Simulation summary

CaLaCoNbO6 in Pc; DFT (r2SCAN); bulk modulus K 159 GPa
BiTi₂Zr in No. 131; DFT (r2SCAN); enthalpy of formation -0.17 eV/atom
cubic strontium nickelate; DFT (r2SCAN); magnetic moment 0.24 μ_B/atom
Ca2PbSiN4 in I-42m; DFT (r2SCAN); mass density 5.12 g/cm³; E_hull (compound itself excluded from the hull) 381 meV per atom; cohesive energy 4.44 eV/atom
B₂CaLi₄O₆ in No. 58; the RPA on formation and cohesion (on r²SCAN's orbitals); RPA cohesive energy 5.23 eV/atom; RPA formation energy -2.678 eV/atom
B₄La₅Rh₁₅ in No. 123; DFT (r2SCAN) (remark: the magnetic order is undecided); maximum atomic magnetic moment μ_max 0.16 Bohr magnetons; saturation magnetisation μ_0M_s 0.03 T; abs((N_↑ − N_↓)/(N_↑ + N_↓)) at E_F 10 %; energy gain of the FM state over the most stable alternative spin configuration 0.0 meV per magnetic atom
Al₂Bi₂Ho₅ in No. 64; r²SCAN+rVV10 (remark: 4f moments left out; the magnetic order is undecided); maximum atomic magnetic moment μ_max 0.08 Bohr magnetons; saturation magnetisation μ_0M_s 0.03 T; abs((N_↑ − N_↓)/(N_↑ + N_↓)) at E_F 3 %; energy gain of the FM state over the most stable alternative spin configuration 2 meV per magnetic atom
GeRa in No. 63; DFT (r2SCAN); mass density 6.92 g/cm³; E_hull (compound itself excluded from the hull) -8 meV per atom; cohesive energy 3.22 eV/atom; N(E_F) 0.25 per eV per atom
FeCoB in Fmmm, (111) surface; DFT (r2SCAN); E_surf 2.70 J m-2
yttrium oxytelluride in No. 139; diffusion Monte Carlo on cohesion (with LDA's fixed nodes, against r²SCAN); DMC correction to the cohesive energy 0.13 eV/atom
chalcopyrite copper gallium telluride; AFQMC on the volume (with the RPA's size correction); bulk modulus from auxiliary-field quantum Monte Carlo 55.6 GPa; V_0 (AFQMC) 27.12 Å³/atom; relative change in cell volume on going from DFT to auxiliary-field QMC -0.8 %; vs experimental value: bulk modulus 44 GPa (chalcopyrite)
Hf₂Zn₃ in No. 63, (130)-oriented surface; DFT (r2SCAN); E_surf 1.88 J m-2
GaO₃V in No. 194; r²SCAN+DMFT on the frontier bands at 600 K, paramagnetic; calculated paramagnetic-state energy gap from dynamical mean-field theory applied to the frontier bands 2.62 eV; long-lived local moment from DMFT on the frontier bands 2 Bohr magnetons
AsSb₃Te₃ in No. 166; DFT (r2SCAN); enthalpy of formation -0.07 eV/atom
CN₂OSr₂ in No. 166; DFT (r2SCAN); modulus of rigidity (G) 18 GPa; elastic modulus (E) 49 GPa
CuFe2GaTe4 in I-42m; r²SCAN+rVV10; V/N 27.1 Å³/atom
chalcopyrite As₂MgSn in No. 122; DFT (r2SCAN); calculated band gap 0.98 eV
CaPbTe₂ in No. 166; hybrid DFT (HSE06); calculated band gap 2.03 eV
CoRuGa in P63/mmc, (10-12) surface; DFT (r2SCAN); E_surf 1.59 J m-2
ScCoNiSn in F-43m; DFT (r2SCAN); enthalpy of formation -0.47 eV/atom
Ba₁₀Cu₁₅Gd₂O₃₅Y₃ in No. 10, (010)-oriented surface; DFT (r2SCAN); E_surf 0.77 J m-2
B₂CLa in No. 166; DFT (r2SCAN); magnetic moment 0.00 μ_B/atom
Al8SbAs7 in F-43m; DFT (r2SCAN); enthalpy of formation -0.56 eV/atom
Cr2F5 in C2/c, double counting: fixed, bands: r2scan, kelvin: 600; r²SCAN+DMFT at 600 K with a fixed double counting; proportion of states on the magnetic ions at the poorer edge of the DMFT band gap, defined as 0 if the gap is absent or set by a broad band 1 %